First-principles data

Crystal & Space group & Method & Mean distance from the O site to its first shell of neighbours [Å] \\
\hline
BaSrHf3O8 & Cm, monoclinic & hybrid DFT (HSE06) & 2.133 \\
ZrTiO$_{4}$Br$_{4}$ & C2 & r2SCAN+D3(BJ) & 1.447 \\
LaHO$_{2}$ & P2$_{1}$/m & DFT (r2SCAN) & 2.131 \\